First-principles data

1. amorphous gallium zinc oxide with an atomic Ga:Zn ratio of 2:1, Zn atom (bonded to 4 O; to 5 O without the defect; 2.57 Å from the defect) at an O vacancy (charge +2; the missing O was bonded to 2 Ga and 2 Zn; nearest metals Ga at 1.8 Å, Zn at 2.3 Å, Zn at 2.6 Å, Ga at 2.6 Å and Zn at 3.0 Å): LAK on r2SCAN geometries (remark: such values missed their lab check; a learned potential made the glass; includes a lasting rearrangement of the glass) ⁶⁷Zn NMR quadrupolar coupling parameter C_Q 23.5 MHz
2. polar orthorhombic (Pca2_1) Hf$_{0.5}$Zr$_{0.5}$O$_{2}$, La on 3.12% of cation sites, Ga on 3.12% of cation sites, compensating O vacancies on 1.56% of O sites, cell and ions relaxed to zero stress, single Hf$_{15}$Zr$_{15}$LaGaO$_{63}$ SQS cell, single-domain state, 1 along the long axis, 3 along P measured from the fluorite phase: DFT-r2SCAN (remark: not checked against measurements) elastic constant C$_{44}$ 88 GPa, elastic constant C$_{55}$ 82 GPa, elastic constant C$_{66}$ 114 GPa
3. net ALD reaction RhF$_{6}$(g) + 3/2 SiH$_{4}$(g) → Rh(s) + 3 H$_{2}$(g) + 3/2 SiF$_{4}$(g): r2SCAN+rVV10//rev-vdW-DF2 (remark: this method missed its lab check, putting depositions too far uphill) reaction energy (electronic) -15.61 eV, Gibbs free energy of reaction at 200 °C and 1 bar partial pressure of each gas -16.67 eV, Gibbs free energy of reaction at 300 °C and 1 bar partial pressure of each gas -16.88 eV, Gibbs free energy of reaction at 400 °C and 1 bar partial pressure of each gas -17.09 eV
4. adsorbed Ru monomer on compressively strained W(110) (3%, biaxial): transition-state theory on RPBE with r2SCAN+rVV10's prefactor (remark: not checked against measurements) adatom hop rate per path along the easy diffusion direction at 25 °C 0.012 s⁻¹, adatom hop rate per path along the easy diffusion direction at 100 °C 8.7 s⁻¹, adatom hop rate per path along the easy diffusion direction at 250 °C 16000 s⁻¹, adatom hop rate per path along the easy diffusion direction at 400 °C 1e+06 s⁻¹